With r2SCAN on HSE06 geometries, we obtain for the point defect Pb_Zr in monoclinic ZrO₂ (charge -1, spin 1/2, about C1 symmetry, nucleus: O with 3 Zr at 2.13 to 2.23 Å and 1 Pb at 2.38 Å, 2.38 Å from the atom with the most spin) (remark: this charge is never the stable one) a ¹⁷O NQCC of -1.04 MHz and a site spin magnetisation (Voronoi-cell integration) of 0.070 electrons.
Calculations on the gallium silicate model compound Si(OH)₃-OGa(OH)₂(H₂O) undergoing Si–O cleavage by HF in aqueous medium (3 additional explicit water molecules, 1 M etchant, associative mechanism) with PBE0-D3(BJ)/SMD//B3LYP-D4 (remark: this method missed its lab check; includes the metal's uptake of water; the metal may hold too few waters; forms with a further bridge, which can be much lower, were left out) yield a relative Gibbs energy of the pre-reactive complex (25 °C, separated reactants as zero) of -2.3 kJ mol⁻¹.
With r2SCAN meta-GGA, we obtain for an O atom (bonded to 1 Ga and 3 Zn; 3.34 Å from the defect) at interstitial H (charge -1; as a hydroxyl; nearest metals Ga at 2.5 Å, Zn at 2.6 Å, Zn at 2.8 Å, Zn at 2.8 Å and Ga at 3.1 Å) in amorphous Ga-Zn oxide (Ga:Zn = 1:1) (remark: such values missed their lab check; a learned potential made the glass; metals trap two of the electrons; includes a lasting rearrangement of the glass; the sign means little, as η is near 1) a ¹⁷O quadrupole coupling constant (C_Q) of 1.64 MHz and an asymmetry parameter η of the electric field gradient tensor of 0.98.
With r2SCAN meta-GGA, we obtain for As in place of Si at the coincident-lattice interface between the Si-terminated (111) face of CoSi₂ and the N-terminated (0001̄) face of wurtzite AlN (most open Si site, solute density 1/1.10 nm⁻², coincidence cell 9:13, twist 13.9°, ε(AlN) = 0.7%, 0.7%) (remark: not checked against measurements; an idealized interface, with no sites tried inside the AlN) a segregation energy relative to a substitutional site in bulk CoSi₂ (negative = favorable segregation) of -0.51 eV.
With RPBE on rescaled r2SCAN geometries, we obtain for Br trapped at a vacancy of Al in CoAl in Pm-3m (remark: not checked against measurements; run without spin, though r2SCAN would give the crystal moments; the small cell strains the interstitial, raising its energy) a common logarithm of the vacancy content per matrix atom that puts half of the Br in Br–vacancy complexes at 100 °C of -92.0, a common logarithm of the vacancy content per matrix atom that puts half of the Br in Br–vacancy complexes at 400 °C of -51.3 and a common logarithm of the vacancy content per matrix atom that puts half of the Br in Br–vacancy complexes at 800 °C of -32.4.
With LAK on r2SCAN geometries, we obtain for an O atom (bonded to 4 Zn; 3.57 Å from the defect) at an O vacancy with one H 4.3 Å away (charge -1; as H on metal; the missing O was bonded to 2 In and 2 Zn; the metals nearest to the vacant site are In at 1.7 Å, Zn at 1.9 Å, Zn at 2.0 Å, Zn at 2.6 Å and Zn at 3.3 Å) in amorphous multicomponent oxide with In, Ga and Zn cations in a mole ratio of 1:1:2 (remark: such values missed their lab check; a learned potential made the glass; it may ionize in a larger cell; metals trap two of the electrons, and in HSE06 such forms are almost never as stable as charge +1; includes a lasting rearrangement of the glass) a ¹⁷O quadrupole coupling constant (C_Q) of 3.38 MHz.
Calculations on an atomic B adsorbate on the (0001)-oriented surface of Ru in P6₃/mmc, no. 194 (unreconstructed, with the A step (close-packed, with a square microfacet), on the vicinal (01-19) surface with terraces 10.5 Å wide on average, between A and B steps in turn, one B per 8.1 Å of step, with B in the terrace's middle, in an hcp hollow, bonded to 3 Ru of the terrace) with DFT (PBEsol) yield a height relative to the unrelaxed terrace of 1.14 angstrom and a minimum B-Ru distance of 2.01 angstrom.
Calculations on the Al_Ge–Ga_Ge complex in argutite (GeO₂) (charge 0, spin 1, about Cs symmetry, nucleus: O with 1 Ge at 1.95 Å, 1 Al at 2.00 Å and 1 Ga at 2.06 Å, with the most spin) with HSE06 hybrid DFT yield a ¹⁷O principal hyperfine coupling constant (smallest in magnitude) of 36.5 MHz, an oxygen-17 hyperfine interaction tensor eigenvalue with the middle absolute value of 37.9 MHz, a ¹⁷O principal hyperfine coupling constant (largest in magnitude) of -155 MHz and a core contribution to the ¹⁷O Fermi contact term of 54.8 MHz.